DFT results

We ran r²SCAN+rVV10 on BaPdTe [P63/mmc] and found that its Bader volume averaged over Ba sites is 26.6 Å3, its Bader volume averaged over Pd sites is 25.6 Å3 and its Bader volume averaged over Te sites is 34.3 Å3. We ran r2SCAN meta-GGA on Sc2Hf2N3 [C2/m] and found that its Bader volume averaged over Sc sites is 9.7 Å3, its Bader volume averaged over Hf sites is 16.7 Å3 and its Bader volume averaged over N sites is 13.2 Å3. We ran r2SCAN meta-GGA on Ba2AgRhO6 [I4/m] and found that its Bader volume averaged over Ag sites is 13.9 Å3, its Bader volume averaged over Ba sites is 22.0 Å3, its Bader volume averaged over Rh sites is 9.7 Å3 and its Bader volume averaged over O sites is 12.4 Å3. When Au11GaLa [C2/m] is calculated with r2SCAN meta-GGA, the Bader volume averaged over La sites is 21.4 Å3, the Bader volume averaged over Au sites is 19.5 Å3 and the Bader volume averaged over Ga sites is 12.2 Å3. We ran r2SCAN meta-GGA on NiIr2Zn4 [I4/mmm] and found that its Bader volume averaged over Ni sites is 12.9 Å3, its Bader volume averaged over Ir sites is 19.7 Å3 and its Bader volume averaged over Zn sites is 12.1 Å3. We ran r2SCAN meta-GGA on MoTi [Imma] and found that its Bader volume averaged over Ti sites is 11.2 Å3 and its Bader volume averaged over Mo sites is 20.8 Å3. We ran r2SCAN meta-GGA on Pd4Cu3In [P4/mmm] and found that its Bader volume averaged over Pd sites is 16.3 Å3, its Bader volume averaged over Cu sites is 11.4 Å3 and its Bader volume averaged over In sites is 14.2 Å3. We ran r2SCAN meta-GGA on Au2F8Sr [I422] and found that its Bader volume averaged over Sr sites is 16.6 Å3, its Bader volume averaged over Au sites is 17.2 Å3 and its Bader volume averaged over F sites is 15.3 Å3. When Fe2S2Tl [Cmcm] is calculated with r2SCAN meta-GGA, the Bader volume averaged over Tl sites is 27.7 Å3, the Bader volume averaged over Fe sites is 11.9 Å3 and the Bader volume averaged over S sites is 23.4 Å3. When BBi2Pt6 [C2/m] is calculated with r2SCAN meta-GGA, the Bader volume averaged over Pt sites is 18.3 Å3, the Bader volume averaged over B sites is 6.3 Å3 and the Bader volume averaged over Bi sites is 18.6 Å3. We ran r2SCAN meta-GGA on TlSbO4 [Cmmm] and found that its Bader volume averaged over Tl sites is 14.8 Å3, its Bader volume averaged over Sb sites is 9.6 Å3 and its Bader volume averaged over O sites is 13.7 Å3. When AsP [P-3m1] is calculated with r²SCAN+rVV10, the Bader volume averaged over As sites is 23.9 Å3 and the Bader volume averaged over P sites is 23.2 Å3.